Task: estimate the an optimally tuned hybrid (PBE-based, with a spin-orbit correction) result for K2UO4 (space group I4/mmm, #139).
Answer: offset of the lowest direct gap above the band gap, calculated with the optimally tuned hybrid 0.47 eV

Task: estimate the an optimally tuned hybrid (PBE-based, with a spin-orbit correction) result for Cs3SbS3 (space group P213).
Answer: offset of the lowest direct gap above the band gap, calculated with the optimally tuned hybrid 0.06 eV

Q: What does an optimally tuned hybrid (PBE-based, with a spin-orbit correction) give for Cs2TlYI6 (space group Fm-3m, #225)?
A: The offset of the lowest direct gap above the band gap, calculated with the optimally tuned hybrid is 0.00 eV.

Q: What does an optimally tuned hybrid (PBE-based, with a spin-orbit correction) give for Ba2LuO3F (space group Pnma, #62)?
A: The offset of the lowest direct gap above the band gap, calculated with the optimally tuned hybrid is 0.00 eV.

Q: What does an optimally tuned hybrid (PBE-based, with a spin-orbit correction) give for KLiMoO4 (space group Cc)?
A: The offset of the lowest direct gap above the band gap, calculated with the optimally tuned hybrid is 0.01 eV.

Task: estimate the an optimally tuned hybrid (PBE-based) result for BOF (space group Pca21, #29).
Answer: offset of the lowest direct gap above the band gap, calculated with the optimally tuned hybrid 0.00 eV, tuned fraction of short-range exact exchange 36.8 % and ⟨r²⟩ − ⟨r⟩² of the Wannier function used for tuning 2.14 Å²

Q: What does an optimally tuned hybrid (PBE-based) give for LiBPO4F (space group Cc, #9)?
A: The offset of the lowest direct gap above the band gap, calculated with the optimally tuned hybrid is 0.18 eV, the tuned fraction of short-range exact exchange is 37.5 % and the ⟨r²⟩ − ⟨r⟩² of the Wannier function used for tuning is 1.25 Å².

Task: estimate the an optimally tuned hybrid (PBE-based, with a spin-orbit correction) result for α-CsCl.
Answer: offset of the lowest direct gap above the band gap, calculated with the optimally tuned hybrid 0.00 eV

Q: What does an optimally tuned hybrid (PBE-based, with a spin-orbit correction) give for CdCO3 (space group R32, #155)?
A: The offset of the lowest direct gap above the band gap, calculated with the optimally tuned hybrid is 1.30 eV.

Q: What does an optimally tuned hybrid (PBE-based) give for CaF2·6H2O (space group C2)?
A: The offset of the lowest direct gap above the band gap, calculated with the optimally tuned hybrid is 0.25 eV, the tuned fraction of short-range exact exchange is 43.1 % and the ⟨r²⟩ − ⟨r⟩² of the Wannier function used for tuning is 1.22 Å².

Task: estimate the an optimally tuned hybrid (PBE-based, with a spin-orbit correction) result for LiSnF3 (space group R3m).
Answer: offset of the lowest direct gap above the band gap, calculated with the optimally tuned hybrid 0.32 eV

Task: estimate the an optimally tuned hybrid (PBE-based, with a spin-orbit correction) result for scheelite-type CaSeO4.
Answer: offset of the lowest direct gap above the band gap, calculated with the optimally tuned hybrid 0.04 eV

Task: estimate the an optimally tuned hybrid (PBE-based, with a spin-orbit correction) result for Mg3PoSe2 (space group I-4m2, #119).
Answer: offset of the lowest direct gap above the band gap, calculated with the optimally tuned hybrid 0.00 eV

Task: estimate the an optimally tuned hybrid (PBE-based, with a spin-orbit correction) result for CdS2O7 (space group P21, #4).
Answer: offset of the lowest direct gap above the band gap, calculated with the optimally tuned hybrid 0.04 eV

Q: What does an optimally tuned hybrid (PBE-based, with a spin-orbit correction) give for Tl3YBr6 (space group P21/c, #14)?
A: The offset of the lowest direct gap above the band gap, calculated with the optimally tuned hybrid is 0.08 eV.

Q: What does an optimally tuned hybrid (PBE-based, with a spin-orbit correction) give for TlAgHgTe2 (space group Cmc21, #36)?
A: The offset of the lowest direct gap above the band gap, calculated with the optimally tuned hybrid is 0.28 eV.

Task: estimate the an optimally tuned hybrid (PBE-based, with a spin-orbit correction) result for NaScSe2 (space group R-3m).
Answer: offset of the lowest direct gap above the band gap, calculated with the optimally tuned hybrid 0.90 eV

Q: What does an optimally tuned hybrid (PBE-based, with a spin-orbit correction) give for CsHSO4 (space group P21, #4)?
A: The offset of the lowest direct gap above the band gap, calculated with the optimally tuned hybrid is 0.00 eV.

Task: estimate the an optimally tuned hybrid (PBE-based, with a spin-orbit correction) result for Tl2PdCl6 (space group Fm-3m, #225).
Answer: offset of the lowest direct gap above the band gap, calculated with the optimally tuned hybrid 0.00 eV

Task: estimate the an optimally tuned hybrid (PBE-based, with a spin-orbit correction) result for CdBr2 (space group P-3m1, #164).
Answer: offset of the lowest direct gap above the band gap, calculated with the optimally tuned hybrid 0.07 eV

Task: estimate the an optimally tuned hybrid (PBE-based, with a spin-orbit correction) result for Cd3ZnS4 (space group P-43m, #215).
Answer: offset of the lowest direct gap above the band gap, calculated with the optimally tuned hybrid 0.00 eV

Q: What does an optimally tuned hybrid (PBE-based, with a spin-orbit correction) give for KCuHfS3 (space group Cmcm)?
A: The offset of the lowest direct gap above the band gap, calculated with the optimally tuned hybrid is 0.04 eV.

Task: estimate the an optimally tuned hybrid (PBE-based) result for KBF2(OH)2 (space group P212121, #19).
Answer: offset of the lowest direct gap above the band gap, calculated with the optimally tuned hybrid 0.01 eV, tuned fraction of short-range exact exchange 43.0 % and ⟨r²⟩ − ⟨r⟩² of the Wannier function used for tuning 2.00 Å²

Q: What does an optimally tuned hybrid (PBE-based, with a spin-orbit correction) give for Tl2HgZnF6 (space group R-3)?
A: The offset of the lowest direct gap above the band gap, calculated with the optimally tuned hybrid is 0.00 eV.

Task: estimate the an optimally tuned hybrid (PBE-based, with a spin-orbit correction) result for Rb2AuInI6 (space group C2/m, #12).
Answer: offset of the lowest direct gap above the band gap, calculated with the optimally tuned hybrid 0.48 eV

Task: estimate the an optimally tuned hybrid (PBE-based, with a spin-orbit correction) result for RhAsS (space group P213, #198).
Answer: offset of the lowest direct gap above the band gap, calculated with the optimally tuned hybrid 0.33 eV

Task: estimate the an optimally tuned hybrid (PBE-based, with a spin-orbit correction) result for ScHf3N5 (space group Cm, #8).
Answer: offset of the lowest direct gap above the band gap, calculated with the optimally tuned hybrid 0.44 eV

Q: What does an optimally tuned hybrid (PBE-based, with a spin-orbit correction) give for KAs3O4Cl2 (space group P1, #1)?
A: The offset of the lowest direct gap above the band gap, calculated with the optimally tuned hybrid is 0.03 eV.

Task: estimate the an optimally tuned hybrid (PBE-based, with a spin-orbit correction) result for NaLiGeF6 (space group R3).
Answer: offset of the lowest direct gap above the band gap, calculated with the optimally tuned hybrid 0.04 eV

Task: estimate the an optimally tuned hybrid (PBE-based, with a spin-orbit correction) result for Na2HfF6 (space group R3, #146).
Answer: offset of the lowest direct gap above the band gap, calculated with the optimally tuned hybrid 0.00 eV

Q: What does an optimally tuned hybrid (PBE-based, with a spin-orbit correction) give for Ba5H8Cl2 (space group R3m, #160)?
A: The offset of the lowest direct gap above the band gap, calculated with the optimally tuned hybrid is 1.03 eV.

Task: estimate the an optimally tuned hybrid (PBE-based, with a spin-orbit correction) result for RbCdIn2P3 (space group P42/mmc, #131).
Answer: offset of the lowest direct gap above the band gap, calculated with the optimally tuned hybrid 0.00 eV